{"compound": "BePbSiO4", "space_group": "P6_3, hexagonal", "method": "GGA-PBE", "net magnetization [μB/atom]": 0.00}